Simulation summary

Compound; System; Functional; E_strain [meV/atom]; in-plane uniaxial stress (+ tensile, − compressive) [N/m]
copper tin oxide (CuSnO2); two-dimensional structure, +1.6% in-plane uniaxial strain perpendicular to the shortest lattice vector, other dimensions fixed; PET-OMAD-S (machine-learned potential); 1.968; 1.074